At the vdW-DF-cx level, Pt8GeSi7 [Pm] (+2.4% biaxial strain in the (001) plane) shows a N(E) within ~0.4 eV of EF of 0.284 states/eV per atom.

At the rSCAN level, tetragonal Sr2FeNiO6 [P4/mmm] shows a N(E) within ~0.2 eV of EF of 0.358 states/eV per atom and a largest local magnetic moment (spin contribution) of 3.193 μB.

According to LDA, MnCoPtNi [Pmmm] (+3% biaxial strain in the (001) plane) has a net magnetic moment μ of 1.02 μ_B/atom.

At the WC level, cubic Ba2NiMoSe6 [Fm-3m] (P = 6 GPa) shows a N(E) within ~0.2 eV of EF of 0.796 states/eV per atom.

At the GGA-PBEsol level, trigonal ordered Ge1.5Si1.5N4 [P3] (remark: doubtful) shows a direction-averaged hole mass mh (harmonic mean) of 1.397 m0.

At the GW (G0W0@PBEsol) level, GeBiSb3Te7 [P3m1] (+3% biaxial strain in the (0001) plane) (remark: doubtful: the step to a band edge, which was taken from another method's bands, may not hold here) shows a theoretical minimum direct energy gap of 0.205 eV.

According to GGA-PBE, orthorhombic ordered AlSe0.5S0.5 [Pmn21] has a static dielectric constant κ of 9.2.

According to GGA-PBEsol, monoclinic Ge2N2O [Cc] has a conduction-band effective mass of 0.31 m0.

According to GFN1-xTB (tight binding), monoclinic Ti2TaVC4 [C2/m] has a V/N of 8.7 Å³ per atom.

According to PET-OMAD-S (machine-learned potential), hexagonal Hf3P2S3 [P-62m] has a heat of formation of -1.20 eV/atom.

At the GGA-PBE level, Zr6FeTe2 [P-62m] (-1.5% biaxial strain in the (0001) plane) shows a strain along the (0001) plane normal of 1.403 %.

At the SCAN level, rhombohedral ordered In0.4Ga0.4Al0.2P [R3m] (P = 0.5 GPa) shows a direction-averaged hole mass mh (harmonic mean) of 0.249 m0.

At the GGA-PBEsol level, monoclinic ordered Co2Ti0.5Zr0.5Si2 [C2/m] shows a N(E) within ~0.2 eV of EF of 0.539 states/eV per atom.

At the r²SCAN level, trigonal SrZn2Sb2 [P-3m1] (under uniaxial strain of +3% in the [11-20] direction, other dimensions fixed) (remark: doubtful) shows a N(E) within ~0.2 eV of EF of 0.025 states/eV per atom.

According to EAM (force field), cubic Mg2Ni [Fm-3m] has a structural energy difference relative to the P6222 form of 285.2 meV atom⁻¹.

According to GGA-PBEsol, rhombohedral ReRu [R-3m] has a heat of formation of 0.06 eV/atom.